* TiIn (P4/mmm): DFT-r2SCAN shear modulus 57.2 GPa, modulus of elasticity in tension 143 GPa, negative ratio of transverse to axial strain 0.25, theoretical density 6.98 g/cc, bulk modulus (K) 94.1 GPa, universal anisotropy index A^U 0.59
* Na3Mn2ThSe6 (C2/m): DFT-r2SCAN closest Mn–Se contact distance 2.67 Å, closest Th–Se contact distance 2.88 Å, closest Na–Se contact distance 2.89 Å
* YPd2Zn2 (I4/mmm): DFT-r2SCAN hyperbolic spectral bandwidth Δ(ħω) 0.00 eV, mean imaginary part of the interband dielectric function from 800 to 2500 nm 42
* MgCu2As2 (I4/mmm): DFT-r2SCAN plasma energy 5.48 eV, root-mean-square Fermi velocity 7.39 ×10⁵ m/s, product of resistivity and mean free path 12.7 ×10⁻¹⁶ Ω m², ħω_p,min 4.66 eV, largest intraband plasma frequency 6.83 eV, resistivity–mean free path product along the best axis 8.47 ×10⁻¹⁶ Ω m²
* TiNb3Mn8 (Cm): DFT-r2SCAN elastic stiffness constant C11 219 GPa, elastic stiffness constant C12 26.1 GPa, elastic stiffness constant C13 52.3 GPa, elastic stiffness constant C22 229 GPa, elastic stiffness constant C23 20.2 GPa, elastic stiffness constant C33 221 GPa
* BaCd2CoF8 (P2/m): r2SCAN+U n-type DOS effective mass 0.33 m_e, effective density of states at the conduction band edge at 300 K 4.8e+18 per cm³, energy of the next same-spin conduction band above the lowest conduction band 1.37 eV, energy separation to the opposite-spin conduction band minimum 0.09 eV, hole effective mass 19 m_e, m_dh* 11 m_e
* Sr3Pd4Sn2 (C2/m): DFT-r2SCAN unscreened Drude ħω_p 3.81 eV, minimum unscreened ħω_p over polarizations 1.49 eV, lowest plasmon energy ħω_pl 10.67 eV, −ε_1/ε_2 at 633 nm 0.55, solar absorptance of an opaque sample 41 %, visible light transmittance of a 10 nm film 46 %
* MgMn2S4 (P2/m): DFT-r2SCAN closest Mn–S contact distance 2.34 Å, closest Mg–S contact distance 2.49 Å